DFT results

* Ag6MgF12 (R-3): r²SCAN (remark: may be too low, without LO-TO splitting) ω_max 466 1/cm